amorphous In-Ga-Zn oxide (In:Ga:Zn = 1:2:1), O atom (bonded to 1 In, 1 Ga and 1 Zn; 1.55 Å from the defect) at interstitial H (charge -1; as a hydroxyl; nearest metals Ga at 2.3 Å, In at 2.4 Å, Ga at 2.6 Å, Zn at 2.6 Å and In at 2.6 Å) by LAK on r²SCAN geometries (remark: such values missed their lab check; a learned potential made the glass; metals trap two of the electrons, and in HSE06 such forms are almost never as stable as charge +1; includes a lasting rearrangement of the glass) → NQCC C_Q for ¹⁷O 3.98 MHz
amorphous InGaO_x (In/Ga = 1/2), In atom (neighbours O at 2.12, 2.14, 2.18, 2.21, 2.26 and 2.57 Å; nearest metal Ga at 3.22 Å; 5.01 Å from the defect) at an O vacancy holding one H (charge 0; as H on metal; the missing O was bonded to 2 In and 1 Ga; nearest metals In at 1.8 Å, Ga at 1.9 Å, In at 2.4 Å, Ga at 3.2 Å and Ga at 3.3 Å) by r2SCAN (remark: not checked against measurements; a learned potential made the glass; it may ionize in a larger cell; this method's Ga and In couplings were 30 to 70% too small in two measured radicals; the isotropic part lacks core polarization; this form is never the stable one in HSE06) → isotropic part of the ¹¹⁵In hyperfine tensor 97.2 MHz, smallest-magnitude principal value of the ¹¹⁵In hyperfine tensor 96.6 MHz, ¹¹⁵In A-tensor principal value (middle by absolute value) 96.7 MHz, strongest principal hyperfine coupling to the indium-115 nucleus 98.1 MHz